{"formula": "HCl-induced splitting of SiH2(GeH3)-GeH3 (SiGe model cluster) at its Si–Ge bond under aqueous conditions", "case": "direct mechanism with no adduct intermediate, 3 additional explicit waters, preformed etchant complex at 1 mol/L", "xc": "ωB97M-V/SMD//B3LYP-D4", "remark": "this method missed its lab check", "G_rel of the reactant complex (RC) at 25 °C, with the infinitely separated reactants set to zero [kJ/mol]": 31.9, "ΔG of the intermediate vs. separated reactants (bond broken, new group bound to the center, 25 °C) [kJ/mol]": 107.5, "Gibbs free energy change from the separated reactants to the product complex at 25 °C [kJ/mol]": -19.1}
{"formula": "acid-mediated (H3O⁺) hydrolytic scission of the Si–O bond in aqueous Si(OH)3-OGa(OH)2(H2O) (a molecular model of gallium silicate)", "case": "with 3 extra explicit water molecules and 1 M etchant, via an associative route", "xc": "LC-ωPBE-D3(BJ)/SMD//B3LYP-D4", "remark": "this method missed its lab check; includes the metal's uptake of water; the metal may hold too few waters; forms with a further bridge, which can be much lower, were left out", "G_rel of the reactant complex (RC) at 25 °C, with the infinitely separated reactants set to zero [kJ/mol]": -5.0, "relative Gibbs energy of intermediate 1 (adduct, 25 °C, separated reactants = 0) [kJ/mol]": 53.7, "ΔG‡(TS2, H transfer) measured from the separated reactants at 25 °C [kJ/mol]": 51.5, "ΔG(separated reactants → adduct Int2) at 25 °C [kJ/mol]": 42.2, "relative Gibbs energy of TS3 (Si-O scission, 25 °C, separated reactants = 0) [kJ/mol]": 49.8, "Gibbs free energy change from the separated reactants to the product complex at 25 °C [kJ/mol]": 12.2}